| formula | case | theory | remark | result |
|---|---|---|---|---|
| gas-phase formation of W(CH3)5I and CH4 from W(CH3)6 and HI by protonolysis | - | ωB97M-V//ωB97X-D3(BJ) | this method missed its lab check on activation energies | ΔH‡(298 K) relative to separated reactants on the singlet surface 35.4 kJ mol⁻¹ |
| amorphous 2:1:3 indium-gallium-zinc oxide | O atom (neighbours Zn at 2.01 Å (which has 4 O), In at 2.13 Å (5 O), In at 2.16 Å (5 O), In at 2.23 Å (5 O); 2.6 Å from the defect) at an O vacancy holding two H (charge 0; as two H on metals; the missing O was bonded to 3 In and 1 Zn; nearest metals In at 2.0 Å, In at 2.1 Å, Zn at 2.5 Å, In at 2.6 Å and Zn at 3.2 Å) | LAK on r2SCAN geometries | such values missed their lab check; a learned potential made the glass | C_Q (e²qQ/h) of ¹⁷O -3.25 MHz; electric-field-gradient (EFG) asymmetry η 0.32 |